Simulation summary

CoFe₂MnNi₂Pd₂ (Pmmm, orthorhombic) ((1,1) superlattice) was studied in PBEsol, where its atomic volume equals 12.0 Å³/atom. Al₂CaPbSi (P3m1, trigonal) was studied in PBE, where its formation energy equals -0.14 eV/atom. A 2D form of BiSSbTe₂ (two monolayers in the same orientation, tellurium above sulfur) was studied in HSE06 (remark: doubtful), where its electron affinity χ equals 5.61 eV. Within r²SCAN, CoGe₂NiSi₂ (R3m, rhombohedral) ((2,2) superlattice) is found to have a calculated band gap Eg of 0.00 eV. Within r²SCAN+rVV10, a 2D form of molybdenum ditelluride (MoTe₂) (two monolayers stacked with a 180° twist, tellurium above tellurium) is found to have a VBM depth below vacuum of 5.05 eV. A 2D form of SSeW (bilayer, one layer rotated by 180°, Se directly above S) was studied in LDA+SOC, where its calculated lowest direct band-gap energy E_dir equals 0.921 eV. Within rev-vdW-DF2, a sheet of CoTe2 (two layers, parallel, Te over Te) is found to have a work function φ of 5.06 eV. A 2D form of Cd₂ClP (two monolayers stacked with a 180° twist, cadmium above cadmium) was studied in HSE06, where its calculated lowest direct band-gap energy E_dir equals 0.270 eV. Within vdW-DF-cx, HfZrSn2S6Se2 (P3m1) (1 + 1 superlattice) is found to have a reciprocal of the direction-averaged inverse hole effective mass of 0.302 m_e. Within PBE+D3(BJ), a sheet of Hf2N2IBr (two layers, parallel, I over Br) (remark: doubtful) is found to have a VBM depth below vacuum of 5.32 eV. Within LDA, CoFeMnNi₂ (Pc, monoclinic) ((2,2) superlattice) (remark: doubtful: it includes the strain energy of another functional's geometry) is found to have a formation energy of 0.18 eV/atom. GaIrRe₆ (P4/mmm, tetragonal) ((1,1) superlattice) was studied in LDA, where its near-Fermi-level density of states (DOS, window half-width ≈ 0.4 eV) equals 0.986 states/eV per atom. A 2D form of molybdenum disulfide (MoS₂) (two monolayers stacked with a 180° twist, sulfur above sulfur) was studied in optB86b-vdW, where its VBM depth below vacuum equals 5.84 eV. Cd₂S₂TeZn (Imm2, orthorhombic) was studied in PBE, where its atomic volume equals 27.1 Å³/atom. Within PBE, AsCoNiP (P3m1, trigonal) ((1,1) superlattice) is found to have a D_calc of 7.026 g/cm³, an average nearest-neighbor distance of 2.346 Å, a cell length a of 3.495 Å, a c of 4.995 Å, an average distance from As to its 6 nearest neighbors of 2.400 Å and an average distance from P to its 6 nearest neighbors of 2.347 Å. A 2D form of GaInTe₂ was studied in LDA (VWN), where its calculated lowest direct band-gap energy E_dir equals 1.231 eV.